* GaAsO₃ (space group #160): PBEsol directional harmonic mean hole mass ⟨1/mh*⟩⁻¹ 1.567 m₀
* Ba6HfZr3O14 (space group Amm2): PBEsol (remark: doubtful) directional harmonic mean hole mass ⟨1/mh*⟩⁻¹ 1.429 m₀
* C₁₄H₁₈Ag₂Cl₄N₂ (space group #12), under biaxial strain of -3% in the (001) plane: r²SCAN+D3(BJ) directional harmonic mean hole mass ⟨1/mh*⟩⁻¹ 2.088 m₀, strain energy per atom 1.934 meV atom⁻¹, average of the two in-plane principal stresses (tension taken as positive) -1.000 GPa
* Cs2Eu2AsSb (space group P4mm): HSE06 directional harmonic mean hole mass ⟨1/mh*⟩⁻¹ 1.045 m₀, maximum site-projected spin moment 6.730 μ_B
* C13H10N4O5 (space group C2), +3% biaxial strain in the (010) plane, other dimensions held: rVV10 (remark: doubtful) directional harmonic mean hole mass ⟨1/mh*⟩⁻¹ 4.979 m₀
* Ca₂TiSnO₆ (space group #225), keeping the Pb₂TiSnO₆ lattice: r²SCAN+rVV10 directional harmonic mean hole mass ⟨1/mh*⟩⁻¹ 1.151 m₀
* Ca₂ZrO₂Se₂ (space group #139): r2SCAN directional harmonic mean hole mass ⟨1/mh*⟩⁻¹ 0.440 m₀, polycrystalline shear modulus in the Voigt-Reuss-Hill approximation 55.95 GPa, Young's modulus E in the Hill approximation 136.9 GPa, stiffness matrix element C11 228.9 GPa, stiffness matrix element C12 72.64 GPa
* Mo₂VReS₈ (space group #44): optB88-vdW directional harmonic mean hole mass ⟨1/mh*⟩⁻¹ 0.870 m₀
* BaSrSTe (space group #160): WC directional harmonic mean hole mass ⟨1/mh*⟩⁻¹ 0.431 m₀
* CdBiAsO5 (space group P-1), +3% biaxial strain in the (001) plane: PBEsol (remark: doubtful) directional harmonic mean hole mass ⟨1/mh*⟩⁻¹ 3.076 m₀
* C₃H₆S (space group #14), external pressure of 1.5 GPa: LDA (remark: doubtful) directional harmonic mean hole mass ⟨1/mh*⟩⁻¹ 2.224 m₀
* zirconium(IV) oxide (ZrO₂) (space group #29), under biaxial strain of +1.5% in the (010) plane: r2SCAN directional harmonic mean hole mass ⟨1/mh*⟩⁻¹ 2.116 m₀, strain energy per atom 5.459 meV atom⁻¹, average of the two in-plane principal stresses (tension taken as positive) 5.279 GPa
* K₂CdTiO₄ (space group #82): PBEsol (remark: doubtful) directional harmonic mean hole mass ⟨1/mh*⟩⁻¹ 5.838 m₀
* anorpiment (arsenious sulfide), external pressure of 2 GPa: r²SCAN+D3(BJ) directional harmonic mean hole mass ⟨1/mh*⟩⁻¹ 1.154 m₀, median optical excitation energy 5.164 eV
* CsBiS₂ (space group #160): PBEsol directional harmonic mean hole mass ⟨1/mh*⟩⁻¹ 1.392 m₀, polycrystalline shear modulus in the Voigt-Reuss-Hill approximation 20.75 GPa, Young's modulus E in the Hill approximation 53.11 GPa, stiffness matrix element C11 65.09 GPa, stiffness matrix element C12 26.10 GPa
* Li₂Ba₂PBi (space group #187): LDA directional harmonic mean hole mass ⟨1/mh*⟩⁻¹ 0.240 m₀